Relaxed structures from a DFT study of the reaction Si2H6* → 2 SiH3* on Si-terminated CoSi2(111) precovered with 9.9 Cl per nm²

They can include metastable forms and reference structures, such as a clean host or a free molecule. Learned potentials proposed many of the starting structures, and made any amorphous part.

A slab (Cl11Co36Si72), relaxed in rev-vdW-DF2 with the first 54 atoms held:
119
Lattice="11.3475 0 0 -5.6737 9.8272 0 0 0 30" pbc="T T F"
Si 0 2.184 6
Si 3.783 2.184 6
Si 7.565 2.184 6
Si -1.891 5.46 6
Si 1.891 5.46 6
Si 5.674 5.46 6
Si -3.782 8.735 6
Si 0 8.735 6
Si 3.783 8.735 6
Co 1.891 1.092 6.772
Co 5.674 1.092 6.772
Co 9.456 1.092 6.772
Co 0 4.368 6.772
Co 3.783 4.368 6.772
Co 7.565 4.368 6.772
Co -1.891 7.643 6.772
Co 1.891 7.643 6.772
Co 5.674 7.643 6.772
Si 0 0 7.544
Si 3.783 0 7.544
Si 7.565 0 7.544
Si -1.891 3.276 7.544
Si 1.891 3.276 7.544
Si 5.674 3.276 7.544
Si -3.783 6.552 7.544
Si 0 6.552 7.544
Si 3.783 6.552 7.544
Si 1.891 1.092 9.088
Si 5.674 1.092 9.088
Si 9.456 1.092 9.088
Si 0 4.368 9.088
Si 3.783 4.368 9.088
Si 7.565 4.368 9.088
Si -1.891 7.643 9.088
Si 1.891 7.643 9.088
Si 5.674 7.643 9.088
Co 0 0 9.861
Co 3.783 0 9.861
Co 7.565 0 9.861
Co -1.891 3.276 9.861
Co 1.891 3.276 9.861
Co 5.674 3.276 9.861
Co -3.783 6.552 9.861
Co 0 6.552 9.861
Co 3.783 6.552 9.861
Si 0 2.184 10.633
Si 3.783 2.184 10.633
Si 7.565 2.184 10.633
Si -1.891 5.46 10.633
Si 1.891 5.46 10.633
Si 5.674 5.46 10.633
Si -3.782 8.735 10.633
Si 0 8.735 10.633
Si 3.783 8.735 10.633
Si 5.74 3.24 12.162
Si -1.876 3.262 12.175
Si 1.876 3.284 12.165
Si -3.766 6.53 12.162
Si 0.028 6.53 12.192
Si 3.776 6.566 12.177
Si -1.876 9.789 12.171
Si 1.911 9.824 12.187
Si 5.644 9.818 12.179
Co 3.81 2.147 12.888
Co 5.707 5.451 12.897
Co -3.807 8.704 12.915
Co -0.001 2.182 12.995
Co 7.619 2.16 12.993
Co -1.902 5.438 12.951
Co 0.029 8.737 12.961
Co 3.77 8.732 13.028
Co 1.904 5.457 13.104
Si 3.847 4.327 13.474
Si 1.904 1.071 13.563
Si -1.882 7.642 13.606
Si 5.683 1.11 13.748
Si 5.673 7.619 13.709
Si 9.472 1.075 13.826
Si 7.54 4.346 13.756
Si -0.045 4.364 13.756
Si 1.879 7.681 13.826
Si 3.755 2.237 15.187
Si 5.578 5.441 15.168
Si -2.044 5.5 15.228
Si -3.84 8.718 15.199
Si 7.585 2.111 15.29
Si -0.047 2.243 15.295
Si 3.761 8.751 15.327
Si 0.052 8.869 15.28
Si 1.615 5.576 15.369
Co 3.528 4.463 15.659
Co 1.862 1.131 15.791
Co -1.886 7.729 15.853
Co 5.676 7.577 16.036
Co 5.598 1.279 16.075
Co -0.206 4.415 16.092
Co 7.354 4.397 16.099
Co 9.521 1.045 16.247
Co 1.855 7.778 16.236
Si 3.705 0.047 16.467
Si 3.678 6.501 16.513
Si 1.814 3.296 16.63
Si 9.314 3.289 16.705
Si 5.255 3.484 16.75
Si -0.215 6.635 16.743
Si -3.692 6.669 16.745
Si -5.51 9.769 16.717
Si 2.445 9.615 17.474
Cl 6.366 0.844 18.196
Cl 7.843 3.888 18.249
Cl 4.891 6.85 18.217
Cl 10.073 1.968 18.297
Cl -0.598 5.012 18.313
Cl 1.002 7.431 18.378
Cl 1.875 3.067 18.696
Cl -4.827 9.705 18.702
Cl 4.924 3.609 18.818
Cl -3.285 6.938 18.794
Cl 3.158 9.225 19.432
